{"compound": "Y3PSe2", "space_group": "P-3m1, No. 164", "method": "hybrid DFT (HSE06)", "computed VBM–CBM gap [eV]": 0.00}
{"compound": "RhCs2Br2Cl4", "space_group": "I4/mmm, No. 139", "method": "hybrid DFT (HSE06)", "computed VBM–CBM gap [eV]": 0.83}
{"compound": "Ho2Au2In", "space_group": "P4/mbm", "method": "DFT (r2SCAN)", "remark": "4f levels left out", "computed VBM–CBM gap [eV]": 0.00}
{"compound": "AlBaIO6", "space_group": "P312, No. 149", "method": "hybrid DFT (HSE06)", "computed VBM–CBM gap [eV]": 4.78}